1. Li3V2Sb4 (space group P63/mmc, No. 194), (10-12) surface plane: DFT (PBEsol) surface energy σ 0.93 J/m^2
2. momoiite (Mn3V2Si3O12): r2SCAN+U (remark: the magnetic order is undecided) magnetic moment per atom 0.95 μB per atom
3. MnSc2Se2S2 (space group Cm, No. 8), (30-1) surface plane: DFT (r2SCAN) surface energy σ 0.53 J/m^2
4. Li4PdAl3 (space group P-4m2, No. 115): the RPA on formation and cohesion (on r2SCAN's orbitals) cohesive energy E_coh from ACFDT-RPA 2.75 eV/atom, RPA formation energy -0.38 eV/atom
5. GaAsS3 (space group Cmc21, No. 36), (010) surface plane: r2SCAN+rVV10 surface energy σ 0.14 J/m^2
6. NaBeAsO4 (space group I-4, No. 82): AFQMC on cohesion (with the RPA's size correction) cohesive energy from auxiliary-field quantum Monte Carlo 4.82 eV/atom, relative correlation contribution to the cohesive energy 38 %
7. Ti3Ni3Zn2Ga (space group Amm2): DFT (r2SCAN) cell volume per atom 13.5 A^3/atom
8. CuGa3P2Se2 (space group P-4m2): DFT (r2SCAN) shear modulus 42 GPa, tensile modulus 108 GPa
9. Nb2MoO6 (space group P2/c, No. 13): r2SCAN+U (remark: the magnetic order is undecided) maximum magnetic moment on an individual atom 1.80 μB, net magnetization 0.00 T, E(lowest non-FM order) − E(FM) -0.8 meV per magnetic atom
10. Cs2VF6 (space group Cmcm, No. 63): r2SCAN+U (remark: not an altermagnet) degree of spin polarisation of a current flowing in the best direction 0.00 %, maximum altermagnetic spin splitting 0.00 eV, mean altermagnetic spin-splitting energy ⟨ΔE⟩ 0.000 eV
11. Sr6Ca7H26 (space group C2/m, No. 12): DFT (r2SCAN) ΔEf -0.54 eV/atom
12. wurtzite gallium monophosphide: derived from G0W0 from HSE06 ΔEg (G₀W₀ − HSE06) 0.31 eV